Q: What does r2SCAN+rVV10 give for bis(cyclopentadienyl)dihydridomolybdenum adsorbed on a full inhibitor layer of aniline (bound by aniline → C6H6N* + ½ H2; 2.6 per nm²), less one molecule per cell, on clean molybdenum (110) surface (1.54 nm² supercell)?
A: The shortest distance from the molecule's H to the surface's Mo is 1.87 angstrom, the closest Mo···Mo contact between the adsorbed molecule and the surface is 2.71 angstrom, the h(Mo) of the precursor above the uppermost heavy atom of the unperturbed layer is 0.0 angstrom and the total Bader charge of the adsorbed molecule is -0.89 e.